Calculated properties

clean Ru(0001), surface Ru atom (bonded to 9 Ru, and to O of the adsorbate; level with the adsorbate-free surface's top heavy atom) beside intact adsorbed iPrOH, at a coverage of 0.99/nm² by PBEsol ΔSCF on r2SCAN+rVV10 geometries => Ru 3d5/2 core-level binding energy (CLBE, Fermi-level reference, aligned to one measured peak) 279.86 eV, Ru 3d5/2 relative binding energy (substrate line set to zero) -0.14 eV
RuAl(110) (clean surface), surface Ru atom (bonded to 6 Al and 4 Ru, and to C and O of the adsorbate; 0.1 Å above the adsorbate-free surface's top heavy atom; one of 3 alike) beside intact adsorbed W(CO)6, at a coverage of 1.00/nm² by r2SCAN ΔSCF on r2SCAN+rVV10 geometries (remark: its lab check passed, but had no case like this; its calibration, in a metal, may not carry over; at best metastable, as a reacted form is lower) => Ru 3d5/2 core-level binding energy (CLBE, Fermi-level reference, aligned to one measured peak) 278.98 eV